crystal & system & method & remark & result \\
\hline
splitting of an adsorbed CN species into atomic C and atomic N, both adsorbed on Ir(100) & - & r2SCAN+rVV10//rev-vdW-DF2 & the same calculation in rev-vdW-DF2 missed its lab check & activation energy (Ea) relative to the adsorbed reactant state 1.62 eV \\
AlH2(CH2CHCH2)* → AlH(CH2CHCH2)* + H* on the Al-terminated Ni2Al3(10-11) surface & - & optB88-vdW//rev-vdW-DF2 & the same calculation in rev-vdW-DF2 missed its lab check; the barrier may be too low, as DFT didn't follow the whole path & activation energy (Ea) relative to the adsorbed reactant state 0.53 eV; energy of the activated complex relative to the reactant in the gas phase -2.11 eV \\
reaction Rh(Me-amd)(CO)* → Rh(Me-amd)* + CO* on Si-terminated MnP-type RhSi(011) (axes b < a < c) precovered with 15.2 Si per nm² & 1.58 nm² cell, Me-amd: N,N'-dimethylacetamidinate & rev-vdW-DF2 & this method missed its lab check on clean surfaces' barriers; the surface itself rearranges; an adsorbed state may be short-lived; the barrier may be far too high, as the path may not begin at the reactant's lowest pose & activation energy (Ea) relative to the adsorbed reactant state 0.94 eV \\
transfer of one hydrogen atom from Si2H6* to the surface, leaving SiH3SiH2*, on CoSi(100) (Co/Si-terminated, 4.3 preadsorbed PF3/nm²) & surface cell area 1.17 nm² & rev-vdW-DF2 & this method missed its lab check on clean surfaces' barriers & activation energy (Ea) relative to the adsorbed reactant state 0.16 eV; reverse reaction barrier with respect to separately adsorbed products 0.14 eV; energy of the activated complex relative to the reactant in the gas phase -0.96 eV; ETS(covered) − ETS(clean), both relative to the gas phase 1.09 eV \\